Calculated properties

[r2SCAN meta-GGA] (101) tetragonal Ga₄CuY₅ surface in P4/mmm, #123, thickness t = 13.7 Å: DOS within ~0.2 eV of E_F = 0.641 states/eV per atom
[PET-OMat-S (machine-learned potential)] MnNiZn6 in P4/mmm: bulk modulus = 57 GPa
[HSE06 hybrid DFT] WCo2Ni in I-4m2: DOS within ~0.2 eV of E_F = 0.433 states/eV per atom, spin polarization P close to the Fermi level = 40.09 %, max. atomic spin moment m_s = 1.942 μ_B
[r2SCAN meta-GGA] tetragonal GaIn₂Mg in I-4m2, #119: calculated band gap = 0.00 eV